Computed values

Within r²SCAN+rVV10, melt-quenched amorphous Hf₀.₅₉Al₀.₄₁O₁.₃₇₃N₀.₂₈₁ (remark: a learned potential made the glass) is found to have a mass density (ρ) of 7.469 g/cm3, a Young's modulus of elasticity of 147 GPa, a mean number of nearest neighbours around a cation of 5.42, an average bond distance of 2.018 Å and a per-atom formation energy of -3.15 eV per atom.
melt-quenched amorphous Si₀.₇₂Al₀.₂₈O₁.₂₈₄N₀.₃₈₄ was studied in r²SCAN with HSE06's shift (remark: a learned potential made the glass), where its computed E_Tauc equals 6.15 eV and its n(633 nm) equals 1.655.
amorphous Sn65Al26Mg9 oxide was studied in r²SCAN with HSE06's shift (remark: a learned potential made the glass), where its n(633 nm) equals 1.962.
Within DFT-HSE06, melt-quenched amorphous Ge₁₈Si₁₁As₆Te₅₃.₃Se₁₁.₇ (remark: a learned potential made the glass) is found to have a computed E_gap (excl. tail states) of 1.50 eV.
Within DFT-r2SCAN, melt-quenched amorphous 95.8SiO₂–4.2Al₂O₃ (mol%) (remark: a learned potential made the glass) is found to have a zero-frequency dielectric constant of 3.91.
Within r²SCAN+rVV10, melt-quenched amorphous 44.4La₂O₃–42.1TiO₂–6Al₂O₃–7.5HfO₂ (mol%) (remark: a learned potential made the glass) is found to have a mass density (ρ) of 5.704 g/cm3, a Young's modulus of elasticity of 90.8 GPa, a mean number of nearest neighbours around a cation of 6.33, an average bond distance of 2.306 Å and a per-atom formation energy of -3.62 eV per atom.
amorphous Si52Ca48 oxynitride with 10% N was studied in r²SCAN+rVV10 (remark: a learned potential made the glass), where its mass density (ρ) equals 2.893 g/cm3, its Young's modulus of elasticity equals 85.8 GPa, its mean number of nearest neighbours around a cation equals 5.08, its average bond distance equals 2.096 Å and its per-atom formation energy equals -3.02 eV per atom.
melt-quenched amorphous 62.7HfO₂–29.2SiO₂–8.1Al₂O₃ (mol%) was studied in r²SCAN+rVV10 (remark: a learned potential made the glass), where its mass density (ρ) equals 6.528 g/cm3, its Young's modulus of elasticity equals 113 GPa, its mean number of nearest neighbours around a cation equals 5.33, its average bond distance equals 1.967 Å and its per-atom formation energy equals -3.40 eV per atom.
melt-quenched amorphous 62.1SnO₂–17.9Al₂O₃–12.4In₂O₃–7.6Ga₂O₃ (mol%) was studied in r²SCAN with HSE06's shift (remark: a learned potential made the glass), where its n(633 nm) equals 1.963.
Within DFT-r2SCAN, amorphous Al55Ta34Si11 oxide (remark: a learned potential made the glass) is found to have a zero-frequency dielectric constant of 9.93.
Within DFT-r2SCAN, amorphous Si74Mg26 oxide (remark: a learned potential made the glass) is found to have a ΔE_form of -2.893 eV per atom.
Within DFT-r2SCAN, melt-quenched amorphous Si₅₂H₄₁N₇ (mass density 1.725 g cm⁻³) (remark: a learned potential made the glass) is found to have a zero-frequency dielectric constant of 8.87.
Within r²SCAN with HSE06's shift, melt-quenched amorphous 49SnO₂–30SiO₂–21ZnO (mol%) (remark: a learned potential made the glass) is found to have a n(633 nm) of 1.879.
Within DFT-r2SCAN, melt-quenched amorphous 75.8HfO₂–16.8Y₂O₃–7.5La₂O₃ (mol%) (remark: a learned potential made the glass) is found to have a zero-frequency dielectric constant of 19.9.
Within r²SCAN+rVV10, melt-quenched amorphous As₁₀In₈P₇Se₇₅ (remark: a learned potential made the glass) is found to have a mass density (ρ) of 4.423 g/cm3, a Young's modulus of elasticity of 16.8 GPa, a mean coordination of 2.50, an average bond distance of 2.449 Å and a per-atom formation energy of -0.0899 eV per atom.
Within DFT-r2SCAN, melt-quenched amorphous In₁₃Ge₇Te₈₀ (remark: a learned potential made the glass) is found to have a zero-frequency dielectric constant of 35.8.
melt-quenched amorphous 64.7SiO₂–19.8Al₂O₃–15.6CaO (mol%) was studied in r²SCAN+rVV10 (remark: a learned potential made the glass), where its mass density (ρ) equals 2.514 g/cm3, its Young's modulus of elasticity equals 74.9 GPa, its mean number of nearest neighbours around a cation equals 4.33, its average bond distance equals 1.826 Å and its per-atom formation energy equals -3.10 eV per atom.
melt-quenched amorphous 50HfO₂–36SiO₂–14TiO₂ (mol%) was studied in r²SCAN+rVV10 (remark: a learned potential made the glass), where its mass density (ρ) equals 5.770 g/cm3, its Young's modulus of elasticity equals 92.8 GPa, its mean number of nearest neighbours around a cation equals 5.20, its average bond distance equals 1.938 Å and its per-atom formation energy equals -3.35 eV per atom.
melt-quenched amorphous SiO₁.₀₂₁N₀.₆₅₃ was studied in DFT-r2SCAN (remark: a learned potential made the glass), where its zero-frequency dielectric constant equals 5.84.
melt-quenched amorphous Ge₁₄Sb₉Se₆₀.₈Te₁₆.₂ was studied in r²SCAN+D3 (remark: a learned potential made the glass), where its computed E_gap (excl. tail states) equals 1.43 eV.
a-Fe₅₆Co₁₉B₁₅W₁₀ was studied in DFT-r2SCAN (remark: a learned potential made the glass), where its mass density (ρ) equals 9.290 g/cm3, its mean coordination equals 12.3, its average bond distance equals 2.513 Å and its per-atom formation energy equals 0.109 eV per atom.
Within r²SCAN with HSE06's shift, melt-quenched amorphous 82.1ZrO₂–12.6SiO₂–5.3Ta₂O₅ (mol%) (remark: a learned potential made the glass) is found to have a computed E_Tauc of 4.98 eV and a n(633 nm) of 2.126.
amorphous Si67Ba28Al5 oxide was studied in r²SCAN+rVV10 (remark: a learned potential made the glass), where its mass density (ρ) equals 3.451 g/cm3, its Young's modulus of elasticity equals 58.2 GPa, its mean number of nearest neighbours around a cation equals 5.02, its average bond distance equals 2.141 Å and its per-atom formation energy equals -3.11 eV per atom.
melt-quenched amorphous 68.4SnO₂–18.4Ga₂O₃–13.2In₂O₃ (mol%) was studied in DFT-r2SCAN (remark: a learned potential made the glass), where its zero-frequency dielectric constant equals 14.5.